First-principles data

At the PBEsol level, AuIn2 [Pnma] (+2% (010) biaxial strain) shows an average in-plane stress (tensile positive) of 1.312 GPa.

According to PBEsol, InAlPSb [P2221] has a formation energy per atom of -0.18 eV per atom.

According to N12, Ba2Al3GaSe8 [Pm] has a directionally averaged hole effective mass (harmonic mean) of 0.848 m0.

At the ωB97X level, Cs2TaOBr5 [I4mm] (at 4.5 gigapascals) shows a computed smallest direct gap of 7.574 eV.

At the PET-OMat-S (machine-learned potential) level, Ca2Co3PdGe2P2 [C2] shows a B0 of 93 GPa.

According to optB88-vdW, NiAs-type IrSn [P6_3/mmc] (remark: doubtful: it includes the strain energy of another functional's geometry) has a formation energy per atom of -0.22 eV per atom.

At the GFN1-xTB (tight binding) level, TaW3SSe7 [P3m1] (-1.5% uniaxial strain along [11-20], other dimensions held) shows a mean density of states in a window of roughly ±0.4 eV centred on EF of 0.326 states/eV per atom, an energy relative to the unstrained structure of 1.922 meV atom⁻¹ and a uniaxial stress (tension positive) of -2.296 GPa.

According to PBEsol, TaCo6Ti5 [Cmmm] has a formation energy per atom of -0.36 eV per atom.

At the PET-MAD-S 1.6 (machine-learned potential) level, CaH2 [Fm-3m] (-1% (001) biaxial strain) shows an energy relative to the unstrained structure of 0.840 meV atom⁻¹ and an average in-plane stress (tensile positive) of -1.016 GPa.

According to LDA, B2 RhAl [Pm-3m] (-1% biaxial strain in the (110) plane) has a computed bandgap of 0.00 eV.

According to LDA, SeOI2 [P2_1/m] (using the SOI2 cell parameters) has an average electron effective mass of 0.31 m0.

According to PBEsol, Ta2B [I4/mcm] (+4.5% biaxial strain in the (001) plane) has a reflectivity R(λ = 589 nm) of 48.54 %, a n(589 nm) of 3.690, a n(193 nm) of 2.542 and an imaginary refractive index (193 nm) of 2.212.